First-principles data

InGaZnO₄ in the amorphous phase, Ga atom (bonded to 4 O; 3.01 Å from the defect) at an O vacancy (charge +2; the missing O was bonded to 2 Ga and 1 Zn; nearest metals Ga at 2.3 Å, Zn at 2.6 Å, Ga at 3.0 Å, Ga at 3.4 Å and Zn at 3.4 Å) | r2SCAN (remark: not checked against measurements; a learned potential made the glass; without the cell's charged background, about 0.2 eV higher per unit of positive charge; with the core hole its sign may differ) | Ga 1s binding energy shift in the initial-state approximation, relative to the Ga mean in the pristine film -0.02 eV | Ga 1s binding energy shift without final-state effects, relative to the same atom in the absence of the defect 0.08 eV